{"compound": "Cu2TlInS4", "space_group": "I-4", "system": "point defect Si_Tl, 1/4 substitution", "method": "r2SCAN", "lattice parameter a [Å]": 5.542, "c lattice constant [Å]": 11.11, "mean dopant-site bond length (CN = 4) [Å]": 2.186, "change in cell volume per atom [%]": -1.891}
{"compound": "AlB2-type VB2", "space_group": "P6/mmm", "system": "Te substituting for B, 3.12% Te", "method": "r2SCAN", "lattice parameter a [Å]": 3.040, "c lattice constant [Å]": 3.081, "mean dopant-site bond length (CN = 3) [Å]": 2.096, "change in cell volume per atom [%]": 5.994}
{"compound": "La3PdCu3", "space_group": "Imm2", "method": "r2SCAN", "lattice parameter a [Å]": 3.948, "unit-cell parameter b [Å]": 4.375, "c lattice constant [Å]": 19.35}
{"compound": "Ca6Ge2O", "space_group": "P21/c", "method": "r2SCAN", "lattice parameter a [Å]": 6.783, "unit-cell parameter b [Å]": 6.907, "c lattice constant [Å]": 11.77}